We ran ωB97X-D3(BJ) on gaseous SnMe3(NSi2H6)⁺ (doublet, cation of: (disilylamido)trimethyltin) and found that its vibrational zero-point energy is 4.499 eV.
When Si–N bond scission by aqueous HF in the presence of H3O⁺ for the SiH2(NH2)–NHSiH3 cluster model of H-rich SiN_x or polysilazane (3 extra explicit H2O, [preassociated etchant] = 1 M, associative mechanism) is calculated with ωB97M-V/SMD//B3LYP-D4 (remark: this method missed its lab check; in ωB97M-V/SMD it lies below a neighboring minimum, so is no barrier from that side), the G(TS4) − G(separated reactants) for H transfer at 25 °C is -73.4 kJ mol⁻¹.
We ran DD-RSH-CAM on a La-on-Hf substitution in m-hafnium oxide and found that its La–O nearest-neighbour bond length for charge +1 is 2.22 Å, its displacement of La from the lattice site in charge state +1 is 0.13 Å, its La–O nearest-neighbour bond length for charge -1 is 2.23 Å and its displacement of La from the lattice site in charge state -1 is 0.12 Å.
We ran optB88-vdW//r2SCAN+rVV10 on the reaction O-H* + SiMe2(NMe2)2 → O-SiMe2(NMe2)* + HNMe2 (SiMe2(NMe2)2 = bis(dimethylamino)dimethylsilane) on amorphous Ta2O5 with 4.7 OH/nm² (1.27 nm² supercell) (remark: not checked against measurements; one patch of a glass that a learned potential made; the slab has a lower form) and found that its reaction energy from the separated reactants to the adsorbed products is -2.18 eV, its reaction energy from the separated reactants to the separated products is -1.32 eV, its reaction energy including product desorption, relative to the separated reactants, with the surface annealed is -1.72 eV and its by-product desorption energy is 0.86 eV.
We ran ωB97M-V/SMD//B3LYP-D4 on the aqueous oxidation of the Si-C bond of SiF3-CH3 (a cluster model of a low-k organosilicate) by HO2⁻ (3 more waters included explicitly, 1 mol dm⁻³ etchant, oxidation proceeds stepwise) (remark: this method missed its lab check) and found that its reactant complex (RC) electronic energy relative to infinitely separated reactants is -17.4 kJ mol⁻¹, its electronic energy of the intermediate (IM, adduct) relative to the separated-reactant asymptote is -88.5 kJ mol⁻¹ and its electronic energy of the product complex relative to the isolated reactants is -455.5 kJ mol⁻¹.
When the band of the antisymmetric C-H stretch of CH3 bonded to Si (6 modes per cell) at the reacting site after the step O-H* + SiMe3(NMe2) → O-SiMe3* + HNMe2 on ZrO2(-111) (monoclinic, hydroxylated, 4.5 bridging OH/nm²) (cell area 1.3 nm²) is calculated with rev-vdW-DF2 (remark: not checked against measurements; the product may have lower forms), the infrared intensity I⊥ (per cell, field perpendicular to the surface plane) is 20 km/mol.
When the etch step (*O)2SiCl2 + HCl(g) → (*O)SiCl3 + *OH (HCl breaking the Si-O back bond; once the site has reacted with 1 HCl) on amorphous SiO2 with a surface OH density of 4.1 nm⁻² (Si site with initial bond lengths Si-O 1.60, 1.61 Å and Si-Cl 2.03, 2.04 Å, breaking the 1.61 Å bond, 1.45 nm² cell) is calculated with r2SCAN+rVV10 (remark: one patch of a glass that a learned potential made; one site of one small amorphous model; the surface is metastable, as it has a lower form; charges from the smooth valence density), the net Bader charge on the atoms originating from the gas at the transition state is -0.03 e and the total Bader charge of the gas-derived atoms in the adsorbed product state is -0.05 e.
When a substitutional Br impurity at a lattice site 4.2 Å beneath the (0001) surface of Ru is calculated with rev-vdW-DF2, the height h of Br above the top atoms of the bare surface is -4.38 Å, the off-center displacement of Br is 0.18 Å, the Br–Ru nearest-neighbour distance is 2.58 Å, the Bader net atomic charge Q(Br) is -0.23 e and the max. host atom displacement is 0.10 Å.
We ran harmonic transition-state theory on RPBE//rev-vdW-DF2 on the reaction SiHCl3* → SiHCl2* + Cl* on Si-terminated C54-TiSi2(111) (remark: a lower path, on which other bonds change too, may exist) and found that its lg(k_rev/s⁻¹) at 300 °C, site-normalised, unit coverages is 2.5 and its log10 of the fraction of gas-phase collisions with the surface that lead to reaction at 300 °C is -14.7.
When the band of the Ge-Si stretch of SiH3 bonded to Ge (mixed with the motion of the slab's own bonds; one mode per cell) at the reacting site after the step Si2H6(g) → SiH3* + SiH3* (at the two atoms of one dimer (bare Si and bare Ge)) on Si(001)-(2×1):H surface (termination intact outside the sites involved) (cell area 2.4 nm²) is calculated with rev-vdW-DF2 (remark: the product may have lower forms), the mean internuclear distance r of the bonds taking part in the stretch is 2.387 Å.
When the gas-phase abstraction Ga(CH3)3 + OH → Ga(CH2)(CH3)2 + H2O is calculated with transition-state theory with Eckart tunneling on PW6B95-D3(BJ)//ωB97X-D3(BJ) (remark: in ωB97M-V at 300 °C it's limited by collisions, so only an upper bound; overstated, as the saddle lies below the reactants), the log₁₀[k∞(100 °C)/(cm³ molec⁻¹ s⁻¹)] is -9.2, the log₁₀[k∞(200 °C)/(cm³ molec⁻¹ s⁻¹)] is -9.2, the log₁₀[k∞(300 °C)/(cm³ molec⁻¹ s⁻¹)] is -9.2 and the log₁₀[k∞(400 °C)/(cm³ molec⁻¹ s⁻¹)] is -9.4.
When the reaction Ru(EtCp)2 → C14H17Ru* + H* (by C-H scission, on the surface's metal atoms; Ru(EtCp)2 = bis(ethylcyclopentadienyl)ruthenium) at a full inhibitor layer of 1,3-dimethylimidazol-2-ylidene (bound by IMe → C5H7N2* + ½ H2; 3.4 per nm²) on bare TiN(100) (1.78 nm² cell, gas at 10 Pa) is calculated with transition-state theory on r2SCAN+rVV10 (remark: not checked against measurements; with estimated vibrations), the base-10 logarithm of the reactive sticking coefficient, 250 °C is -16.1.
We ran LAK + Boltzmann transport with a constant mean free path on Re2C (P63/mmc, no. 194) (DFT-r2SCAN optimised crystal structure) (remark: the same calculation in r2SCAN missed its lab check; so anisotropic that a polycrystal's value can lie far from the mean) and found that its nH(295 K) from the magnitude of the mean Hall coefficient is 25.6 ×10²² cm⁻³ and its Hall mobility per nm of mean free path at 295 K is 0.218 cm²/Vs.
When Br atom loss from gaseous SnOBr2 to form SnOBr is calculated with ωB97M-V//ωB97X-D3(BJ) (remark: not checked against measurements), the bond strength (BDE, 0 K) is 2.17 eV.
When an In atom (neighbours O at 2.03, 2.05, 2.07 and 2.13 Å; nearest metal Zn at 3.11 Å; 2.36 Å from the defect) at an O vacancy (charge +2; the missing O was bonded to 2 In and 1 Ga; nearest metals In at 2.4 Å, In at 2.5 Å, Ga at 2.9 Å, Ga at 3.0 Å and Zn at 3.1 Å) in low-density amorphous InGaZnO4 (5.53 g/cm³) is calculated with LAK on r2SCAN geometries (remark: such values missed their lab check, which had only other elements; a learned potential made the glass), the ¹¹⁵In quadrupolar coupling constant C_Q is -311 MHz and the asymmetry parameter η of the electric field gradient tensor is 0.56.
When the etch step *Al + *OH + HCl(g) + H2O(g) → *Al-Cl + H2O(g) + H2O(g) (HCl turning OH into H2O, with H2O as the proton's relay) on amorphous Al2O3 with 7.2 OH per nm² (1.11 nm² cell) is calculated with rev-vdW-DF2//r2SCAN+rVV10 (remark: not checked against measurements; a barrierless path may exist; a higher saddle may lie on the way; one patch of a glass that a learned potential made; other bonds change too; the saddle covers only a later part of the step; the saddle may be that of another motion; the surface is metastable, as it has a lower form), the activation energy barrier, intermediate as reference is 0.17 eV, the TS energy relative to separated reactants is -1.31 eV and the highest overall barrier between any state and a later state, with the desorption step counted is 1.08 eV.
When adsorbed Al(C2H5)2Cl on Al/Ni-terminated NiAl(110) is calculated with detailed balance with unit sticking on optB88-vdW//rev-vdW-DF2 (remark: the same calculation in rev-vdW-DF2 missed its lab check on binding energies), the log10 of the rate constant for desorption in s⁻¹ at 200 °C is 3.1, the log10 of the rate constant for desorption in s⁻¹ at 300 °C is 5.6 and the log10 of the rate constant for desorption in s⁻¹ at 400 °C is 7.3.
When aqueous Si-Ge scission with OH⁻ as the etching species (SiH(GeH3)(OH)-GeH3 cluster for SiGe) (3 added explicit waters, c(etchant) = 1 mol/L, along the associative path) is calculated with ωB97M-V/SMD//B3LYP-D4 (remark: this method missed its lab check), the reactant complex (RC) electronic energy relative to infinitely separated reactants is -78.6 kJ mol⁻¹, the electronic energy of the first transition state (Si–O bond formation with hydrogen transfer) with respect to the isolated reactants is -35.1 kJ mol⁻¹, the ΔEel (separated reactants → INT1 adduct) is -70.7 kJ mol⁻¹, the electronic energy of TS2 (Si-Ge bond cleavage) relative to the separated reactants is -67.4 kJ mol⁻¹, the ΔE_elec of INT2 (bond broken, new group on the center) vs. separated reactants is -102.0 kJ mol⁻¹ and the ΔEel of the H-transfer transition state TS3 vs. separated reactants is -72.9 kJ mol⁻¹.
We ran harmonic transition-state theory on r2SCAN+rVV10//rev-vdW-DF2 on the reaction CCHC* → CCC* + H* on Si-terminated TiSi(210) (axes b < c < a) (remark: the same calculation in rev-vdW-DF2 missed its lab check on barriers) and found that its log10 of the forward rate constant in s⁻¹ at 200 °C is -3.3, its log10 of the forward rate constant in s⁻¹ at 300 °C is -0.4, its log10 of the forward rate constant in s⁻¹ at 400 °C is 1.6 and its lg(k_rev/s⁻¹) at 300 °C, site-normalised, unit coverages is 3.7.
We ran LAK on r2SCAN geometries on an O atom (bonded to 4 In; 2.91 Å from the defect) at an O vacancy (charge 0; the missing O was bonded to 3 In and 1 Ga; nearest metals Ga at 1.6 Å, In at 1.8 Å, In at 2.4 Å, In at 2.7 Å and In at 3.4 Å) in amorphous In-Ga-Zn oxide (In:Ga:Zn = 3:1:1) (remark: such values missed their lab check; a learned potential made the glass) and found that its NQCC C_Q for ¹⁷O is 3.67 MHz.
We ran r2SCAN+rVV10 on rutile TiO2 with 4 Zr for Ti in 8 formula units (one quasi-random cell, stress-free, space group Cm, the ideal rutile cell's axes a ≤ b) (remark: not checked against measurements; its symmetry isn't settled) and found that its lattice constant a is 4.726 Å, its b-axis length is 4.726 Å, its cell parameter along the c axis is 3.112 Å, its volume per formula unit is 34.76 Å3 and its largest cell-angle deviation Δθ_max from 90° is 0.6 degrees.
When CsCl-type RhZn (DFT-r2SCAN optimised crystal structure) is calculated with LAK, the Sharvin conductance per unit area through the (001) plane is 1.05 ×10¹⁵ S/m², the Sharvin conductance per unit area through the (110) plane is 1.01 ×10¹⁵ S/m² and the Sharvin conductance per unit area through the (111) plane is 1.01 ×10¹⁵ S/m².
We ran RPBE//rev-vdW-DF2 on Al-terminated RuAl(100) slab carrying adsorbed Al(CH3CH(CH2)CH3)F2 (remark: the same calculation in rev-vdW-DF2 missed its lab check) and found that its adsorbate binding energy (negative = attractive) is -1.61 eV and its ΔEf [Al(s), CH4(g), HF(g), H2(g) reference] is -1.00 eV.
We ran r2SCAN+rVV10 on polar Pca2₁ HfO2 with cation-site Nb and anion-site N fractions of 6.25% and 3.12% respectively (0 GPa, one Hf30Nb2O62N2 quasirandom supercell, spatially uniform +P to −P switching, tetragonal pathway) (remark: the tetragonal structure is distorted) and found that its volume per cation site at the transition state is 33.29 Å3 and its calculated bandgap (at the transition state) is 3.78 eV.
We ran r2SCAN+rVV10 on B1-phase Al0.67Sc0.33N with Ca occupying 2.08% and Hf occupying 2.08% of cation sites (zero external stress, random alloy modelled by one Al30Sc16HfCaN48 SQS) and found that its mean atomic charge of Al from Bader analysis is 2.52 e, its mean atomic charge of Sc from Bader analysis is 1.89 e, its mean atomic charge of Ca from Bader analysis is 1.36 e, its mean atomic charge of Hf from Bader analysis is 2.42 e and its mean atomic charge of N from Bader analysis is -2.28 e.
We ran r2SCAN+rVV10 on a freestanding Hf0.5Zr0.5O2 membrane with (001) faces and 6 cation layers, derived from the monoclinic P21/c polymorph (alternating Hf/Zr layers, coverage of 2 NH3 per 27 Å² surface cell on each side) (remark: not checked against measurements) and found that its tensile (+) or compressive (−) surface stress along the cell's 5.11 Å axis is -0.85 N/m, its in-plane surface stress normal to the 5.11 Å lattice vector (positive = tensile) is -0.98 N/m and its unsigned shear surface stress along the cell's 5.11 Å side is 0.17 N/m.
We ran HSE06 on r2SCAN geometries on an In atom (bonded to 5 O; 3.56 Å from the defect) at an O vacancy holding one H (charge +1; as H on metal; the missing O was bonded to 2 In and 1 Ga; nearest metals Ga at 2.0 Å, In at 2.4 Å, In at 2.7 Å, In at 3.1 Å and In at 3.3 Å) in amorphous 10:1:1 indium-gallium-zinc oxide (remark: such values missed their lab check, which had only other elements; a learned potential made the glass; the sign means little, as η is near 1) and found that its ¹¹⁵In quadrupolar coupling constant C_Q is -154 MHz.
We ran scalar-relativistic Hartree-Fock on a free pair of neutral oxygen and rhodium atoms (state: lowest found, energy reference: free atoms) (remark: not checked against measurements) and found that its pair potential V(r) at r = 1 Å is 40.24 eV, its pair potential V(r) at r = 1.1 Å is 23.38 eV, its pair potential V(r) at r = 1.2 Å is 12.97 eV, its pair potential V(r) at r = 1.3 Å is 6.718 eV, its pair potential V(r) at r = 1.4 Å is 3.211 eV and its pair potential V(r) at r = 1.5 Å is 1.469 eV.
We ran ωB97M-V//PBE0-D3(BJ) on the gas-phase reaction AsH2(NEtMe) → AsH3 + MeN=CHMe (remark: not checked against measurements) and found that its ΔrH(298 K) is 39.9 kJ mol⁻¹, its ΔG_rxn at 298 K and 1 bar is -7 kJ mol⁻¹, its ΔG_rxn at 500 K and 1 bar is -39 kJ mol⁻¹ and its ΔG_rxn at 700 K and 1 bar is -71 kJ mol⁻¹.
We ran r2SCAN+rVV10 on single K atom on freestanding 1H-phase MoSe2 monolayer with two Se vacancies on opposite faces at nearest sites (TS for passing through the sheet) (remark: the highest hop lies on one face, not in the crossing) and found that its sheet distortion energy (E_dist) is 4.87 eV.
We ran harmonic transition-state theory on optB88-vdW//rev-vdW-DF2 on the reaction AlH2* + CoCl2* → AlH2Cl* + CoCl* on the Al/Co-terminated CoAl(110) surface (remark: the same calculation in rev-vdW-DF2 missed its lab check on barriers; the saddle is only one stage's, and another may be higher; DFT didn't follow the whole path) and found that its log10 k_fwd (s⁻¹ per site, unit coverages) at 200 °C is 13.0, its log10 k_fwd (s⁻¹ per site, unit coverages) at 300 °C is 13.1 and its log10 k_fwd (s⁻¹ per site, unit coverages) at 400 °C is 13.1.
We ran rev-vdW-DF2 on H2(ads) on CO-precovered Rh(111) with a CO areal density of 9.9 × 10^14 cm⁻² (surface cell area 1.01 nm²) (remark: this method missed its lab check on clean surfaces) and found that its adsorbate binding energy (negative = attractive) is -0.14 eV.